Ga-vacancy defect near the interface of a pseudomorphically strained Al0.5Ga0.5N epilayer on GaN(0001), 6.2 Å into GaN from interface 1, Ga-face GaN (0001) / Al0.5Ga0.5N, 4-fold N coordination / DFT-HSE06 (remark: one site in one model; the defect moves or rebonds away from this site; this method missed its lab check; includes rebonding) / ΔQ between the relaxed geometries of charge states +3 and 0: 11.8 amu^½ Å
oxidative addition of Si2H6 to Rh(hfac)(CO)2 in the gas phase, giving Rh(SiH3)2(hfac)(CO)2, hfac: hexafluoroacetylacetonate / ωB97M-V//ωB97X-D3(BJ) (remark: this method missed its lab check on transition metals' reaction enthalpies) / Δ_rH(298 K): -52.9 kJ mol⁻¹ / reaction Gibbs energy Δ_rG at 100 °C and 1 bar: 9.5 kJ mol⁻¹ / reaction Gibbs energy Δ_rG at 200 °C and 1 bar: 27.1 kJ mol⁻¹ / reaction Gibbs energy Δ_rG at 300 °C and 1 bar: 44.6 kJ mol⁻¹ / reaction Gibbs energy Δ_rG at 400 °C and 1 bar: 62.0 kJ mol⁻¹
amorphous In-Ga-Zn-O (In:Ga:Zn = 1:1:4), In atom (with a share of the trapped electrons; neighbours O at 2.13, 2.13 and 2.18 Å; nearest metal Ga at 2.65 Å; 3.42 Å from the defect) at interstitial H (charge -1; as a hydroxyl; nearest metals Zn at 2.5 Å, Zn at 2.7 Å, Zn at 2.8 Å, Zn at 2.8 Å and Ga at 3.0 Å) / DFT-r2SCAN (remark: such values missed their lab check, which had only other elements; a learned potential made the glass; metals trap two of the electrons, and in HSE06 such forms are almost never as stable as charge +1) / ¹¹⁵In C_Q: -302 MHz / η_Q: 0.08
amorphous In-Ga oxide (In:Ga = 1:5), Ga atom (bonded to 6 O at 1.88 to 2.10 Å), defect-free, quenched sample 4 / HSE06 on r2SCAN geometries (remark: such values missed their lab check; a learned potential made the glass) / gallium-71 quadrupolar coupling C_Q: 11.2 MHz
CoCl2(10-14) with one added CoCl2 unit, added Co atom (originally bonded to 4 Cl) carrying 2 hfac (the surface has 2 Cl fewer), 1.49 nm² cell / r2SCAN+rVV10 / QTAIM charge of the Co atom: 1.39 e / total Bader charge of the ligands: -1.51 e / Co atom outward displacement: 0.50 Å / d_min(Co–surface): 2.32 Å / number of unbroken bonds between the Co atom and the surface: 1
an extra Rh atom in amorphous Sc2O3, charge +1, Fermi level at mid-gap, mean over cells' lowest sites / DFT-r2SCAN (remark: not checked against measurements; a learned potential made the glass; the glass settled further in some cells) / E_sol (ref. bulk Rh): 1.93 eV / solution energy (atomic Rh reference): -3.48 eV
α-Ga2O3 in R-3c, carbon on the oxygen site (CO) / DD-RSH-CAM / highest thermodynamically stable charge state: 6 e
A-La2O3, defect pair of yttrium on the lanthanum site and interstitial oxygen (Y_La–O_i), charge -1, spin 1/2, about Cs symmetry, nucleus: La with 7 O at 2.38 to 2.84 Å, 3.55 Å from the atom with the most spin, mean of 2 alike / PBEsol on HSE06 geometries (remark: this charge is never the stable one; the isotropic part lacks core polarization) / ¹³⁹La isotropic hyperfine coupling constant: -11.4 MHz / lanthanum-139 axial hyperfine parameter b (with A∥ = a + 2b): 1.16 MHz